DFT results

| Crystal | Symmetry | System | Method | Density of states within about 0.4 eV of the Fermi level [states/eV per atom] |
|---|---|---|---|---|
| intermetallic TaNbW$_2$Co$_8$ | P3m1 | - | DFT-HSE06 | 0.779 |
| intermetallic Ta$_6$WMo$_5$ | Immm | substitutional Sc impurity at the Ta site (next to 7 Mo and 1 W), 16.7% Sc doping | DFT-PBEsol | 0.964 |
| La$_2$AsSe | R-3m | - | DFT-r2SCAN | 0.410 |
| iron aluminum boride (Fe$_4$Al$_3$B$_2$) | P4/mmm | substitutional Si impurity at the Al site (next to 2 Al, 4 B and 8 Fe), sublattice concentration 1/12 | DFT (LDA) | 0.505 |